First-principles data

amorphous WO3 with 4.1 OH per nm² (a model of tungsten's native oxide) versus methylated amorphous SiO2 (a model of SiOCH), with 2.8 Si-CH3 and 1.4 OH per nm², initial uptake of bis(ethylcyclopentadienyl)ruthenium after the inhibitor butylphosphonic acid (100 Pa; a full layer wherever it stays), 10 Pa precursor partial pressure
functional: transition-state theory on optB88-vdW//r2SCAN+rVV10 (no better than guessing on published processes)
remark: r2SCAN+rVV10 missed its lab check on sticking probabilities; first steps on ideal surfaces, not a film's selectivity; one patch of a glass that a learned potential made; the slab may have a lower form; this approach missed its lab check on selectivity; uptake on oxidised W is rough
orders of magnitude in uptake-rate ratio, oxidized W over SiOCH, at 250 °C: 6.7
orders of magnitude in uptake-rate ratio, oxidized W over SiOCH, at 350 °C: 5.5